Computed values

PbZrO₃(011) on top of MgTe₂O₅(010) by r²SCAN+rVV10 -> interface separation energy 1.33 J/m^2, minimum distance across the interface d_min 1.96 Å, interfacial dipole shift -0.25 eV